First-principles data

compound	symmetry	functional	remark	result	measured
BaRu2O6	Fm-3m	r²SCAN+rVV10	-	largest atomic moment 1.18 μB; magnetisation 0.00 T; lead of parallel spins over the best other order -195 meV per magnetic atom	-
Ba2FeO6Ru	#166	r²SCAN+U	-	largest atomic moment 3.96 μB; magnetisation 0.00 T; lead of parallel spins over the best other order -114 meV per magnetic atom	-
FeLiNi2O4	#123	DFT (r2SCAN)	-	largest atomic moment 3.82 μB; magnetisation 0.00 T; lead of parallel spins over the best other order -209 meV per magnetic atom	-
B6Ni20Np3	#225	DFT (r2SCAN)	the magnetic order is undecided	largest atomic moment 2.96 μB; magnetisation 0.37 T; size of the spin polarisation at Fermi level 15 %	-
CuLiMnS2	#115	DFT-PBE	-	largest atomic moment 3.72 μB; magnetisation 0.00 T; lead of parallel spins over the best other order -241 meV per magnetic atom	-
O6Sr2TaYb	#14	DFT (r2SCAN)	-	largest atomic moment 0.94 μB; magnetisation 0.00 T	-
pyrite-type MnTe2	-	r²SCAN+rVV10	-	largest atomic moment 4.36 μB; magnetisation 0.00 T; size of the spin polarisation at Fermi level 0.0 %; lead of parallel spins over the best other order -110 meV per magnetic atom	ordered moment = 5 μB (cubic, for Mn, 4.2 K)
CrPtSb	#216	DFT-PBE	-	largest atomic moment 3.18 μB; magnetisation 0.62 T; size of the spin polarisation at Fermi level 71 %; lead of parallel spins over the best other order 62 meV per magnetic atom	-